Computed values

[DFT-PBEsol] hydroxylated α-cristobalite SiO2(101) (single silanols, 4.9 OH/nm²), band of the O-H stretch of hydrogen-bonded OH bonded to Hf and Si (one mode per cell) at the reacting site after the step O-H* + HfBr4 → O-HfBr3* + HBr, 1.6 nm² cell (remark: the product may have lower forms): mean length of the stretching bonds = 0.999 Å